DFT results

## gas-phase reaction Al(N(CH3)2)(C2H5)2 → Al(N(CH3)2)(C2H5)(CH2) + CH3
r²SCAN+rVV10//PBE0-D3(BJ) results
remark: not checked against measurements
enthalpy of reaction at 298 K: 308.3 kJ/mol

## exchange reaction SiH<sub>3</sub>N(CH<sub>3</sub>)<sub>2</sub>(g) + BH<sub>3</sub>(g) → SiH<sub>4</sub>(g) + BH<sub>2</sub>N(CH<sub>3</sub>)<sub>2</sub>(g)
CCSD(T)//ωB97X-D3(BJ) results
remark: not checked against measurements
ΔH<sub>rxn</sub> at 298 K: -123.4 kJ/mol

## the gas-phase reaction Mo(acac)3 → Mo(acac)2 + acac, acac: acetylacetonate
ωB97M(2)//PBE0-D3(BJ) results
remark: not checked against measurements
enthalpy of reaction at 298 K: 407.4 kJ/mol

## gas-phase reaction Zn(C2H5)(dmap) → ZnH(C2H5) + CH3N(CH3)CH2C(CH3)O, dmap: 1-dimethylamino-2-propoxide
r²SCAN-D4//PBE0-D3(BJ) results
remark: not checked against measurements
enthalpy of reaction at 298 K: 151.9 kJ/mol